Calculated properties

Crystal; Symmetry; Theory; SOC-induced valence-band spin splitting [meV]; Valence-band spin-splitting coefficient α [eV Å]; Conduction-electron spin splitting [meV]; CB spin-splitting coefficient α [eV Å]
Na2Ba4W2O11; Amm2; r²SCAN+SOC; 2; 0.08; 6; 0.10